Computed values

Calculations on an O atom (bonded to 1 In, 1 Ga and 1 Zn; 3.99 Å from the defect) at an O vacancy holding one H (charge -1; as H on metal; the missing O was bonded to 2 Ga and 1 Zn; nearest metals In at 2.0 Å, In at 2.1 Å, In at 2.4 Å, Ga at 2.8 Å and Ga at 3.5 Å) in amorphous InGaZnO4 with r²SCAN (remark: not checked against measurements; a learned potential made the glass; it may ionize in a larger cell; metals trap two of the electrons, and in HSE06 such forms are almost never as stable as charge +1; without the cell's charged background, about 0.2 eV higher per unit of positive charge; with the core hole its sign may differ) yield an initial-state O 1s binding energy relative to the average for oxygen in the defect-free film of -0.33 eV and an initial-state oxygen 1s core-electron binding energy minus that of the same atom without the defect of -0.10 eV.

Calculations on an O atom (bonded to 2 In, 1 Ga and 1 Zn; 3.88 Å from the defect) at interstitial H (charge +1; as a hydroxyl; nearest metals Zn at 2.4 Å, In at 2.5 Å, Ga at 2.5 Å, Ga at 2.5 Å and Zn at 2.6 Å) in amorphous In-Ga-Zn oxide (In:Ga:Zn = 2:1:2) with r²SCAN (remark: not checked against measurements; a learned potential made the glass; without the cell's charged background, about 0.2 eV higher per unit of positive charge; with the core hole its sign may differ) yield an initial-state O 1s binding energy relative to the average for oxygen in the defect-free film of -0.61 eV and an initial-state oxygen 1s core-electron binding energy minus that of the same atom without the defect of 0.07 eV.

Calculations on an O atom (bonded to 3 Ga; 3.55 Å from the defect) at an O vacancy (charge 0; the missing O was bonded to 3 Ga; nearest metals Ga at 1.6 Å, Ga at 1.6 Å, Ga at 1.9 Å, Ga at 3.4 Å and Ga at 3.5 Å) in non-crystalline Ga2O3 with r²SCAN (remark: not checked against measurements; a learned potential made the glass; with the core hole its sign may differ) yield an initial-state O 1s binding energy relative to the average for oxygen in the defect-free film of 0.85 eV and an initial-state oxygen 1s core-electron binding energy minus that of the same atom without the defect of -0.02 eV.

Calculations on an O atom (bonded to 3 In; 2.90 Å from the defect) at an O vacancy holding two H (charge +2; as one H on metal and a hydroxyl; the missing O was bonded to 1 In and 2 Ga; nearest metals In at 1.8 Å, Ga at 1.8 Å, Ga at 2.7 Å, Ga at 2.9 Å and Ga at 3.5 Å) in a-InGaO (In:Ga = 3:1) with r²SCAN (remark: not checked against measurements; a learned potential made the glass; without the cell's charged background, about 0.2 eV higher per unit of positive charge; with the core hole its sign may differ) yield an initial-state O 1s binding energy relative to the average for oxygen in the defect-free film of -0.72 eV and an initial-state oxygen 1s core-electron binding energy minus that of the same atom without the defect of -0.32 eV.

With r²SCAN, we obtain for an O atom (bonded to 1 In and 3 Zn; 3.08 Å from the defect) at an O vacancy holding one H (charge +1; as H on metal; the missing O was bonded to 1 Ga and 3 Zn; nearest metals Zn at 1.7 Å, Zn at 1.9 Å, Zn at 2.2 Å, Ga at 2.9 Å and Zn at 2.9 Å) in amorphous In-Ga-Zn oxide (In:Ga:Zn = 1:3:6) (remark: not checked against measurements; a learned potential made the glass; without the cell's charged background, about 0.2 eV higher per unit of positive charge; with the core hole its sign may differ) an initial-state O 1s binding energy relative to the average for oxygen in the defect-free film of -0.60 eV and an initial-state oxygen 1s core-electron binding energy minus that of the same atom without the defect of 0.07 eV.

With r²SCAN, we obtain for an O atom (bonded to 2 In and 1 Ga; 3.75 Å from the defect) at an O vacancy holding two H (charge +2; as one H on metal and a hydroxyl; the missing O was bonded to 1 In and 2 Ga; nearest metals Ga at 1.8 Å, In at 2.1 Å, Ga at 2.2 Å, In at 3.3 Å and Ga at 3.6 Å) in a-InGaO (In:Ga = 1:2) (remark: not checked against measurements; a learned potential made the glass; the structure isn't a minimum in HSE06; without the cell's charged background, about 0.2 eV higher per unit of positive charge; with the core hole its sign may differ) an initial-state O 1s binding energy relative to the average for oxygen in the defect-free film of -0.33 eV and an initial-state oxygen 1s core-electron binding energy minus that of the same atom without the defect of 0.11 eV.

Calculations on an O atom (bonded to 2 Ga and 1 Zn; 3.75 Å from the defect) at interstitial H (charge -1; as H on metal; nearest metals Zn at 1.9 Å, In at 1.9 Å, In at 2.1 Å, In at 3.2 Å and In at 3.3 Å) in amorphous multicomponent oxide with In, Ga and Zn cations in a mole ratio of 2:2:1 with r²SCAN (remark: not checked against measurements; a learned potential made the glass; usually not the lowest form at this charge; without the cell's charged background, about 0.2 eV higher per unit of positive charge; with the core hole its sign may differ) yield an initial-state O 1s binding energy relative to the average for oxygen in the defect-free film of -0.36 eV and an initial-state oxygen 1s core-electron binding energy minus that of the same atom without the defect of 0.03 eV.

Calculations on an O atom (bonded to 1 In, 1 Ga and 2 Zn; 2.89 Å from the defect) at an O vacancy holding one H (charge -1; as H on metal; the missing O was bonded to 1 In, 1 Ga and 2 Zn; nearest metals Zn at 2.1 Å, In at 2.3 Å, Zn at 2.3 Å, Ga at 2.5 Å and Ga at 3.4 Å) in amorphous multicomponent oxide with In, Ga and Zn cations in a mole ratio of 1:1:2 with r²SCAN (remark: not checked against measurements; a learned potential made the glass; metals trap two of the electrons, and in HSE06 such forms are almost never as stable as charge +1; includes a lasting rearrangement of the glass; without the cell's charged background, about 0.2 eV higher per unit of positive charge; with the core hole its sign may differ) yield an initial-state O 1s binding energy relative to the average for oxygen in the defect-free film of -0.15 eV and an initial-state oxygen 1s core-electron binding energy minus that of the same atom without the defect of -0.28 eV.